monoclinic hafnium oxide, F$_\text{O}$, 3-fold O site, q = -1 by r2SCAN (remark: sensitive to a small gap between the defect's levels) => k$_{stretch}$(F–Hf) for the nearest Hf 5.4 eV/Å², bond-stretching force constant between fluorine and its 2nd closest hafnium atom 4.0 eV/Å², F–Hf stretching force constant for the 3rd nearest Hf atom 1.4 eV/Å², k$_{stretch}$(F–O) for the nearest O 3.9 eV/Å², bond-stretching force constant between fluorine and its 2nd closest oxygen atom 2.0 eV/Å²